First-principles data

Al3InP2O10 in P1 was studied in GGA-PBEsol, where its mixing energy relative to In2PO5 and Al2PO5 in the P-1 structure equals -117.3 meV atom⁻¹.